Simulation summary

According to HSE06, a CaZr4Zn5(110) slab [P4/mmm] (7.1 Å thick) has an electronic density of states near the Fermi level (within about 0.2 eV) of 0.697 states/eV per atom.